cleavage of CCHC* into CHC* and a carbon adatom on the Si/Ti-terminated (131) facet of C54-phase TiSi2 (axis convention a < b < c); r2SCAN+rVV10//rev-vdW-DF2 (remark: the same calculation in rev-vdW-DF2 missed its lab check; the barrier may be too low, as DFT didn't follow the whole path); activation barrier from the adsorbed reactant: 1.52 eV
Σ19 (331)[1-10] symmetric tilt grain boundary in CsCl-type RhAl; r2SCAN + Landauer transport (remark: this method missed its lab check on pure metals' clean boundaries); specific resistance: 3.81 fΩ m²; mean electron reflection probability: 61.4 %; Landauer conductance per area: 0.1614 ×10¹⁵ S/m²
gas-phase reaction cyclo[CH(CH2CH3)CH2CH2CH2CH2CH2] → cyclo[CH(CH2CH3)CH2CH2CH2CHCH] + H2; CCSD(T)//PBE0-D3(BJ) (remark: not checked against measurements); reaction enthalpy at 298 K: 120.3 kJ/mol
charge-compensated Al-doped tetragonal HfO2 (P42/nmc) with Al on 6.25% of cation sites and vacancies on 1.56% of O sites, +1% biaxial strain relative to the polar phase's (001) plane, lowest-energy orientation for this phase, one Hf30Al2O63 SQS cell; DFT (r2SCAN) (remark: the same calculation in r2SCAN+rVV10 missed its lab check; the tetragonal cell is distorted, and is tetragonal only on average); energy relative to the polar Pca21 film: 22.6 meV per formula unit
reaction Ti(C6H6)2(g) + 3/2 [AlCl3]2(g) + 9/2 H2(g) → Al3Ti(s) + 2 C6H6(g) + 9 HCl(g); rev-vdW-DF2 (remark: this method missed its lab check, putting depositions too far uphill); electronic reaction energy: 9.41 eV; reaction free energy with each gas at 1 bar (200 °C): 6.63 eV; reaction free energy with each gas at 1 bar (300 °C): 6.05 eV; reaction free energy with each gas at 1 bar (400 °C): 5.49 eV
non-crystalline Ga-Zn oxide of metal composition Ga:Zn = 5:1, Ga atom (neighbours O at 1.85, 1.92, 1.94, 2.01 and 2.02 Å; nearest metal Ga at 3.01 Å; 4.06 Å from the defect) at an O vacancy (charge +1; the missing O was bonded to 3 Ga; nearest metals Ga at 1.5 Å, Ga at 1.9 Å, Ga at 2.2 Å, Ga at 3.2 Å and Ga at 3.6 Å); DFT (r2SCAN) (remark: a learned potential made the glass; this form is never the stable one in HSE06); net s spin on the atom (in its PAW sphere): 0.002 electrons; net p spin on the atom (in its PAW sphere): 0.003 electrons; net d spin on the atom (in its PAW sphere): 0.001 electrons
rearranged form of fluorinated rutile TiO2(110), with terminal F and bridging F, after replacing 5.2 O per nm² by 2 F each, in-plane supercell area: 1.15 nm2; r2SCAN+rVV10 (remark: a rebuilt layer, which a real surface needn't reach; sensitive to the slab's thickness); shift of the vacuum level from the unmodified surface (against the potential deep in the slab): 0.41 eV
B1 MgO with 1 substitutional Ba on the Mg sublattice per 16-formula-unit supercell, stress-free, space group Im-3m, pseudocubic axes a ≤ b ≤ c; PBEsol on r2SCAN+rVV10 geometries (remark: not checked against measurements); mean Born effective charge of O along a: -2.05 e; mean Born effective charge of O along b: -2.05 e; mean Born effective charge of O along c: -2.05 e